Computed values

reaction ScCp2Cl* → ScCp2* + Cl* on Al/Sc-terminated Al3Sc(111) precovered with 3.4 CH3CH(CH2)CH3 per nm², A = 2.03 nm² by harmonic transition-state theory on RPBE//rev-vdW-DF2 (remark: the barrier may be too high, as the path starts above the reactants' lowest state; may be too fast, as any rise to the separated fragments isn't counted) → log10 of the reaction probability per collision from the gas (300 °C, if the layer doesn't block it) -37.2
MoP [P6̄m2, hexagonal], WC prototype, [0001] tensile loading, all other stresses zero by r²SCAN → volume change (at 15% tensile strain) 3.9 %
aqueous cleavage of the Si-O bond of Si(OH)3-OH by water (helped by ethylenediamine), microsolvated by 3 extra waters, 1 mol/L etchant, associative route by ωB97M-V/C-PCM//B3LYP-D4 (remark: this method missed its lab check) → Gibbs energy of the reactant complex relative to the separated reactants (25 °C) 4.8 kJ/mol, Gibbs energy of the first transition state relative to the separated reactants (Si-O forms and H transfer, 25 °C) 49.9 kJ/mol, Gibbs energy of the intermediate relative to the separated reactants (adduct, 25 °C) 33.3 kJ/mol, Gibbs energy of the second transition state relative to the separated reactants (Si-O breaks and 2 H transfers, 25 °C) 54.4 kJ/mol, Gibbs energy of the product complex relative to the separated reactants (25 °C) 4.6 kJ/mol
Al2O3 on As-terminated In0.5Ga0.5As(001), As atom (bonded to 3 As at 2.47 to 2.49 Å; 0.1 Å from the defect's centre; 8.4 Å into the In0.5Ga0.5As from the interface) at a Ga vacancy (charge +1; 8.4 Å into the In0.5Ga0.5As from the interface) in a stack by r2SCAN ΔSCF on HSE06 geometries (remark: atoms' shifts narrowly missed their lab check; one small model of the interface; the alloy is an ordered stand-in; atoms move off their sites) → core-level As 3d binding-energy shift (relative to the mean line inside the In0.5Ga0.5As without the defect) 1.39 eV
bond scission in adsorbed Ti(CH₃)Cl₃ yielding Ti(CH₂)Cl₃* + H* on the Si/Ti-terminated (131) plane of the C54 polymorph of TiSi₂ (Miller indices for a < b < c) by harmonic transition-state theory on RPBE//rev-vdW-DF2 (remark: a lower path, on which other bonds change too, may exist; it probably has a faster way to split) → log10 of the forward rate constant in s⁻¹ (200 °C) 0.4, log10 of the forward rate constant in s⁻¹ (300 °C) 2.7, log10 of the forward rate constant in s⁻¹ (400 °C) 4.3, log10 of the backward rate constant in s⁻¹ (300 °C, per site at unit coverages) 1.4, log10 of the reaction probability per collision from the gas (300 °C) -3.6
regular Ge-Ge bonding site near the interface of Ge(001) with GeO₂, 1.1 Å into the Ge from interface 1, total charge 0, reaction: Ge-Ge + HCl → Ge-Cl + H-Ge by r²SCAN (remark: one path at one site in one model; may include a change elsewhere in the stack; an end point may not be fully relaxed; the path dips below its end; not checked against measurements) → energy of the final state relative to the neutral site alone and HCl in the gas 1.82 eV
Al₂O₃(0001) (α phase, bare surface), band of the antisymmetric N-C stretch of CH3 bonded to N (one mode per cell) at the reacting site after the step SiMe3(NMe2) → SiMe3* + NMe2*, simulation cell of 1.4 nm² by PBEsol (remark: such values missed their lab check in r2SCAN+rVV10; other bonds also changed, which the equation doesn't show; the product may have lower forms) → harmonic wavenumber 1185 cm-1
splitting of Sn(OH)₂F-OSn(OH)₃ (SnO₂ model cluster) at the Sn–O bond by H₂O₂ (its O–O bond remaining unbroken) under aqueous conditions, 3 added explicit waters, c(etchant) = 1 mol/L, via initial addition of the new group to the metal by LC-ωPBE-D3(BJ)/SMD//B3LYP-D4 (remark: this method missed its lab check; the change with temperature is unreliable; the metal has fewer neighbors than in many solids, so may react far more easily than its film; the metal may hold too few waters; ωB97M-V's barriers on metals are below measured ones; forms with a further bridge, which can be much lower, were left out) → log10 of the Eyring rate per bond in s⁻¹ (80 °C, 1 mol/L of etchant) 5.6